DFT results

Task: estimate the r²SCANh result for the Sc_Ba defect in hexagonal BaNiO3 [P63mc] (1/6 substitution).
Answer: calculated largest eigenvalue gap in the neighborhood of the Fermi level 1.533 eV, calculated HOMO-LUMO gap 0.000 eV, total magnetic moment per cell 1 Bohr magnetons and largest on-site spin moment 0.438 Bohr magnetons

Q: What does PBEsol+SOC give for the (110) surface of tetragonal Mn2CoAl [P4mm] (film thickness 4.0 Å)?
A: The work function is 4.51 eV.

Task: estimate the r²SCAN result for the (11-20) surface of Hf2S3 [R-3] (12.1 Å film).
Answer: mean distance to the closest neighbouring atom 2.496 Å, separation of the film's two opposite outermost atomic planes 12.13 Å and shortest interatomic contact 2.414 Å

Q: What does r²SCAN give for Cs3Tl2GaO6 [C2/m]?
A: The incompressibility is 90 GPa.

Task: estimate the LDA result for the Sb_Te defect (site 1 of 7) in trigonal W4STe7 [P3m1] (1/28 substitution).
Answer: calculated HOMO-LUMO gap 0.000 eV

Q: What does PBEsol give for the (100) surface of tetragonal MgLaSn [P4/nmm] (film thickness 4.6 Å)?
A: The surface energy σ is 0.98 J/m2.

Q: What does PBEsol give for In2Al3Ga3P6Sb2 [Cm]?
A: The average volume per atom is 23.6 Å³ per atom.

Q: What does HSE06 give for monoclinic B8C4SeS3 [C2]?
A: The D_calc is 3.590 g/cc, the mean distance to the closest neighbouring atom is 1.725 Å, the cell parameter a is 5.899 Å, the lattice parameter b is 8.235 Å, the lattice constant c is 5.898 Å and the angle between the a and c axes of the conventional cell is 90.00 degrees.

Task: estimate the r²SCAN+rVV10 result for the Ti_Mn× defect in cubic TiMnRuSi [F-43m] (32-atom cell, μi = μi(pure element)).
Answer: formation energy 0.30 eV

Q: What does PBEsol give for orthorhombic Mn5Co6Si [Immm]?
A: The formation energy from the elements is -0.14 eV atom⁻¹.

Task: estimate the HSE03 result for the (100) surface of tetragonal SrPd2GaSi [P4/nmm] (film thickness 8.6 Å) (remark: doubtful: it includes the strain energy of another functional's geometry).
Answer: surface energy σ 0.93 J/m2

Task: estimate the rev-vdW-DF2 result for a (110) surface slab of Fe5CoNi4 (film thickness ca. 8 Å, Miller indices {310} referred to the underlying tetragonal lattice).
Answer: magnetization M 1.76 Bohr magnetons per atom